Calculations on Cu1 Ge1 Sb1 Te1 in #160 with PET-OMAD-S (machine-learned potential) yield an atomic volume of 26.9 Å³/atom.
Calculations on Al3 Cu2 Ru1 in #123 with GGA-PBEsol yield a ρλ perpendicular to the c-axis of 13.13 10⁻¹⁶ Ω m², a bulk resistivity × MFP, c direction of 21.91 10⁻¹⁶ Ω m², a Hill-averaged Poisson ratio of 0.269, a polycrystalline longitudinal sound velocity of 6.414 km s⁻¹, a transverse sound velocity vt of the polycrystalline aggregate of 3.608 km s⁻¹ and a Debye temperature (elastic) of 508.0 K.
With r²SCAN, we obtain for Ca1 Ir2 Zr1 in #123 (-3% (001) biaxial strain) an electronic density of states near the Fermi level (within about 0.2 eV) of 0.329 states/eV per atom, an E_strain of 26.56 meV/atom and an average in-plane stress (tensile positive) of -7.422 GPa.
With DFT-LDA, we obtain for Ta5Cr in P4/mmm an electronic density of states near the Fermi level (within about 0.2 eV) of 1.242 states/eV per atom.
With GGA-PBEsol, we obtain for ordered Ba0.75Sr0.25O in #221 ([110]–[001] shear strain: +3%) an E_strain of 2.108 meV/atom and a shear component of the stress tensor of 1.134 GPa.
With r²SCAN, we obtain for In1 Li2 O4 Rh1 in #10 (remark: without LO-TO splitting) a highest-frequency Γ mode without LO–TO splitting of 528 cm⁻¹.
Calculations on Hf1 S4 Sn1 in #15 with r2SCAN+rVV10 yield a density of 5.120 g/cc, an average nearest-neighbor distance ⟨dNN⟩ of 2.528 Å, an a-axis length of 11.90 Å, a cell length b of 7.349 Å, a unit cell dimension c of 6.311 Å and a β angle of the conventional unit cell of 90.77 degrees.
With r²SCAN, we obtain for Sr3Ga3Ge2SbO14 in P321 a lowest optical phonon frequency at Γ (imaginary shown as negative) of 49.03 cm⁻¹.
Calculations on Ti2CO in P4/mmm with RPA@PBEsol (remark: doubtful: it includes the strain energy of another functional's geometry) yield a formation enthalpy of -1.79 eV atom⁻¹.
Calculations on La4Al3PtGe4 in C2 with r²SCAN yield an atomic volume of 23.6 Å³/atom.
With PET-OMat-S (machine-learned potential), we obtain for Sr4ZnCdAs4 in Cm a formation enthalpy of -0.95 eV atom⁻¹.
Calculations on Al1 B1 N2 in #6 (+1.5% biaxial (100) strain at constant perpendicular cell length) with r2SCAN+rVV10 yield an average nearest-neighbor distance ⟨dNN⟩ of 1.542 Å, a shortest bond length from N to its first coordination sphere of 1.375 Å and a longest N–neighbour distance in the first coordination sphere of 1.633 Å.